DFT results

Al2La (Fd-3m), complex formed by interstitial carbon and an aluminum monovacancy; PBEsol (remark: not checked against measurements; probably only metastable against splitting into two defects); relative formation energy of C (most stable site = 0) under extreme Al-rich conditions, at which a native defect forms at no energy cost 2.12 eV; relative formation energy of C (most stable site = 0) under extreme La-rich conditions, at which a native defect forms at no energy cost 0.92 eV; ΔEf relative to the most stable C site (midpoint chemical potentials) 1.52 eV
Cu3Al (Pmmn), complex formed by interstitial carbon and a copper monovacancy, vacancy on the 2b Cu site, with the a axis shorter than b; RPBE (remark: not checked against measurements; a lower pair with a displaced host atom isn't counted); relative formation energy of C (most stable site = 0) under extreme Cu-rich conditions, at which a native defect forms at no energy cost 0.81 eV; relative formation energy of C (most stable site = 0) under extreme Al-rich conditions, at which a native defect forms at no energy cost 0.65 eV; ΔEf relative to the most stable C site (midpoint chemical potentials) 0.73 eV
CaSi2 (R-3m), rearranged defect that started as C on the Ca site; r2SCAN (remark: not checked against measurements; a host atom left its site as it relaxed); relative formation energy of C (most stable site = 0) under extreme Ca-rich conditions, at which a native defect forms at no energy cost 4.37 eV; relative formation energy of C (most stable site = 0) under extreme Si-rich conditions, at which a native defect forms at no energy cost 0.16 eV; ΔEf relative to the most stable C site (midpoint chemical potentials) 2.27 eV
RhSi (P213), complex formed by interstitial carbon and a rhodium monovacancy, in a hole beside the vacant site; r2SCAN (remark: not checked against measurements); relative formation energy of C (most stable site = 0) under extreme Rh-rich conditions, at which a native defect forms at no energy cost 2.62 eV; relative formation energy of C (most stable site = 0) under extreme Si-rich conditions, at which a native defect forms at no energy cost 0.00 eV; ΔEf relative to the most stable C site (midpoint chemical potentials) 0.68 eV